We ran r²SCAN on orthorhombic Nb5 Rh1 Ta6 in Immm and found that its nearest neighbours (Ta–Rh) is 2.80 Å and its nearest neighbours (Ta–Nb) is 2.81 Å.
When tetragonal Au9 Cu1 Mg2 in P4/mmm is calculated with r²SCAN, the nearest neighbours (Au–Au) is 2.84 Å, the nearest neighbours (Cu–Au) is 2.84 Å and the nearest neighbours (Mg–Au) is 2.88 Å.
We ran r²SCAN on tetragonal Ba3 Hf2 O5 S2 in I4/mmm and found that its nearest neighbours (Hf–O) is 2.05 Å, its nearest neighbours (Hf–S) is 2.62 Å and its nearest neighbours (Ba–O) is 2.94 Å.
When KNaLiI3 in P21/m is calculated with r2SCAN+rVV10, the nearest neighbours (Li–I) is 2.68 Å, the nearest neighbours (Na–I) is 3.13 Å and the nearest neighbours (K–I) is 3.45 Å.